Calculated properties

With r2SCAN, we obtain for an In atom (neighbours O at 2.06, 2.22, 2.31 and 2.41 Å; H at 1.88 Å; nearest metal Ga at 3.28 Å; 1.77 Å from the defect) at an O vacancy with one H 2.9 Å away (charge 0; as H on metal; the missing O was bonded to 3 In and 1 Ga; the metals nearest to the vacant site are In at 1.8 Å, In at 2.2 Å, Ga at 2.2 Å, In at 3.4 Å and In at 3.6 Å) in amorphous form of InGaZnO4 (remark: not checked against measurements; a learned potential made the glass; it may ionize in a larger cell; this method's Ga and In couplings were 30 to 70% too small in two measured radicals; the isotropic part lacks core polarization; this form is never the stable one in HSE06) an isotropic hyperfine parameter a for In-115 of 1403 MHz, a principal ¹¹⁵In hyperfine coupling constant of least magnitude of 1350 MHz, an intermediate-magnitude principal value of the ¹¹⁵In hyperfine tensor of 1352 MHz and a ¹¹⁵In A-tensor principal value (largest by absolute value) of 1507 MHz.
With LAK on r2SCAN geometries, we obtain for an In atom (neighbours O at 2.09, 2.11, 2.16, 2.20 and 2.21 Å; nearest metal In at 3.03 Å; 6.34 Å from the defect) at an O vacancy with one H 3.1 Å away (charge 0; as H on metal; the missing O was bonded to 2 Ga and 1 Zn; the metals nearest to the vacant site are In at 1.9 Å, Zn at 2.2 Å, Ga at 2.7 Å, In at 3.0 Å and Ga at 3.1 Å) in amorphous In-Ga-Zn-O (In:Ga:Zn = 1:1:2) (remark: not checked against measurements; a learned potential made the glass; it may ionize in a larger cell; the isotropic part lacks core polarization; this form is never the stable one in HSE06) an isotropic hyperfine parameter a for In-115 of 48.6 MHz, a principal ¹¹⁵In hyperfine coupling constant of least magnitude of 48.1 MHz, an intermediate-magnitude principal value of the ¹¹⁵In hyperfine tensor of 48.1 MHz and a ¹¹⁵In A-tensor principal value (largest by absolute value) of 49.5 MHz.
With r2SCAN, we obtain for an In atom (neighbours O at 2.05, 2.09, 2.13, 2.15 and 2.16 Å; nearest metal Zn at 3.03 Å; 2.49 Å from the defect) at an O vacancy holding one H (charge 0; as H on metal; the missing O was bonded to 1 In and 2 Ga; nearest metals Ga at 1.8 Å, Ga at 2.0 Å, In at 2.5 Å, In at 2.6 Å and Ga at 3.5 Å) in amorphous In-Ga-Zn oxide (In:Ga:Zn = 2:3:1) (remark: not checked against measurements; a learned potential made the glass; it may ionize in a larger cell; this method's Ga and In couplings were 30 to 70% too small in two measured radicals; the isotropic part lacks core polarization; this form is never the stable one in HSE06) an isotropic hyperfine parameter a for In-115 of 167 MHz, a principal ¹¹⁵In hyperfine coupling constant of least magnitude of 166 MHz, an intermediate-magnitude principal value of the ¹¹⁵In hyperfine tensor of 166 MHz and a ¹¹⁵In A-tensor principal value (largest by absolute value) of 169 MHz.
With r2SCAN, we obtain for the metal with the most spin at an O vacancy holding one H (charge 0; with one electron trapped on metals) in amorphous ternary oxide containing indium and zinc in a mole ratio of 2 to 1 (remark: not checked against measurements; a learned potential made the glass; this method's Ga and In couplings were 30 to 70% too small in two measured radicals; the isotropic part lacks core polarization; such forms are almost never the stable ones; most sites may ionize in a larger cell; some sites aren't minima in HSE06; some sites ionize in HSE06; some sites have a separate and much higher structure than the next lower charge's) a mean ¹¹⁵In Fermi-contact coupling over 11 sites that are In of 2700 MHz, an A_iso(¹¹⁵In) (min. of 11 sites where that metal is In) of 943 MHz, an A_iso(¹¹⁵In) (max. of 11 sites where that metal is In) of 4839 MHz, a site-to-site 1σ variation in the isotropic hyperfine coupling of ¹¹⁵In over the 11 sites where that is In of 1264 MHz, a Fermi contact term for ¹¹⁵In, mean over the 3 sites bonded to 3 O of 2704 MHz and a Fermi contact term for ¹¹⁵In, mean over the 6 sites bonded to 4 O of 2632 MHz.
With r2SCAN, we obtain for an In atom (neighbours O at 2.10, 2.11, 2.12, 2.13, 2.21 and 2.40 Å; nearest metal Ga at 3.13 Å; 4.81 Å from the defect) at an O vacancy (charge +1; the missing O was bonded to 1 In and 2 Ga; nearest metals Ga at 1.6 Å, In at 1.8 Å, Ga at 2.6 Å, Ga at 3.3 Å and In at 3.4 Å) in amorphous ternary oxide containing indium and gallium in a mole ratio of 1 to 2 (remark: not checked against measurements; a learned potential made the glass; this method's Ga and In couplings were 30 to 70% too small in two measured radicals; the isotropic part lacks core polarization; this form is never the stable one in HSE06) an isotropic hyperfine parameter a for In-115 of 64.9 MHz, a principal ¹¹⁵In hyperfine coupling constant of least magnitude of 61.7 MHz, an intermediate-magnitude principal value of the ¹¹⁵In hyperfine tensor of 62.2 MHz and a ¹¹⁵In A-tensor principal value (largest by absolute value) of 70.8 MHz.
With LAK on r2SCAN geometries, we obtain for an In atom (neighbours O at 2.10, 2.15, 2.21 and 2.58 Å; nearest metal Ga at 2.98 Å; 3.49 Å from the defect) with the most spin in its sphere at an O vacancy holding one H (charge 0; as H on metal; the missing O was bonded to 3 Ga and 1 Zn; nearest metals Ga at 1.7 Å, Ga at 1.9 Å, Ga at 2.5 Å, Zn at 2.7 Å and Ga at 3.6 Å) in amorphous In-Ga-Zn-O (In:Ga:Zn = 1:4:1) (remark: not checked against measurements; a learned potential made the glass; it may ionize in a larger cell; the isotropic part lacks core polarization; this form is never the stable one in HSE06) an isotropic hyperfine parameter a for In-115 of 6588 MHz, a principal ¹¹⁵In hyperfine coupling constant of least magnitude of 6509 MHz, an intermediate-magnitude principal value of the ¹¹⁵In hyperfine tensor of 6517 MHz and a ¹¹⁵In A-tensor principal value (largest by absolute value) of 6738 MHz.
Calculations on an In atom (neighbours O at 2.07, 2.12, 2.13, 2.15 and 2.19 Å; nearest metal Ga at 3.05 Å; 4.55 Å from the defect) at an O vacancy (charge +1; the missing O was bonded to 3 Ga; nearest metals Ga at 1.9 Å, Ga at 2.0 Å, Ga at 2.4 Å, Ga at 2.9 Å and In at 3.7 Å) in amorphous ternary oxide containing indium and gallium in a mole ratio of 1 to 5 with HSE06 on r2SCAN geometries (remark: not checked against measurements; a learned potential made the glass; this method's Ga and In couplings were 30 to 70% too small in two measured radicals; the isotropic part lacks core polarization; this form is never the stable one in HSE06) yield an isotropic hyperfine parameter a for In-115 of 48.0 MHz, a principal ¹¹⁵In hyperfine coupling constant of least magnitude of 46.3 MHz, an intermediate-magnitude principal value of the ¹¹⁵In hyperfine tensor of 46.4 MHz and a ¹¹⁵In A-tensor principal value (largest by absolute value) of 51.3 MHz.
Calculations on an In atom (neighbours O at 2.13, 2.13, 2.21, 2.22, 2.28 and 2.30 Å; nearest metal Zn at 2.87 Å; 4.97 Å from the defect) at an O vacancy with one H 2.0 Å away (charge 0; as H on metal; the missing O was bonded to 1 In, 1 Ga and 1 Zn; the metals nearest to the vacant site are Ga at 1.7 Å, In at 2.3 Å, Zn at 2.6 Å, Zn at 2.9 Å and Ga at 3.4 Å) in amorphous In-Ga-Zn-O (In:Ga:Zn = 2:1:1) with LAK on r2SCAN geometries (remark: not checked against measurements; a learned potential made the glass; the isotropic part lacks core polarization; this form is never the stable one in HSE06) yield an isotropic hyperfine parameter a for In-115 of 72.2 MHz, a principal ¹¹⁵In hyperfine coupling constant of least magnitude of 69.2 MHz, an intermediate-magnitude principal value of the ¹¹⁵In hyperfine tensor of 69.6 MHz and a ¹¹⁵In A-tensor principal value (largest by absolute value) of 77.8 MHz.
Calculations on an In atom (neighbours O at 2.08, 2.08, 2.10, 2.18 and 2.34 Å; nearest metal Zn at 3.13 Å; 4.15 Å from the defect) at an O vacancy holding one H (charge 0; as H on metal; the missing O was bonded to 2 In and 2 Zn; nearest metals Zn at 1.8 Å, In at 2.1 Å, Zn at 2.5 Å, In at 2.5 Å and Zn at 3.7 Å) in amorphous In-Ga-Zn-O (In:Ga:Zn = 3:1:1) with HSE06 on r2SCAN geometries (remark: not checked against measurements; a learned potential made the glass; it may ionize in a larger cell; this method's Ga and In couplings were 30 to 70% too small in two measured radicals; the isotropic part lacks core polarization; this form is never the stable one in HSE06) yield an isotropic hyperfine parameter a for In-115 of 125 MHz, a principal ¹¹⁵In hyperfine coupling constant of least magnitude of 123 MHz, an intermediate-magnitude principal value of the ¹¹⁵In hyperfine tensor of 123 MHz and a ¹¹⁵In A-tensor principal value (largest by absolute value) of 129 MHz.
Calculations on an In atom (neighbours O at 2.13, 2.14, 2.15 and 2.21 Å; nearest metal Zn at 3.13 Å; 2.16 Å from the defect) with the most spin in its sphere at an O vacancy with one H 3.1 Å away (charge 0; as H on metal; the missing O was bonded to 2 In and 2 Ga; the metals nearest to the vacant site are Zn at 2.2 Å, In at 2.2 Å, In at 2.3 Å, In at 2.5 Å and Ga at 3.6 Å) in amorphous In-Ga-Zn-O (In:Ga:Zn = 3:2:1) with HSE06 on r2SCAN geometries (remark: not checked against measurements; a learned potential made the glass; it may ionize in a larger cell; this method's Ga and In couplings were 30 to 70% too small in two measured radicals; the isotropic part lacks core polarization; this form is never the stable one in HSE06) yield an isotropic hyperfine parameter a for In-115 of 3677 MHz, a principal ¹¹⁵In hyperfine coupling constant of least magnitude of 3614 MHz, an intermediate-magnitude principal value of the ¹¹⁵In hyperfine tensor of 3619 MHz and a ¹¹⁵In A-tensor principal value (largest by absolute value) of 3799 MHz.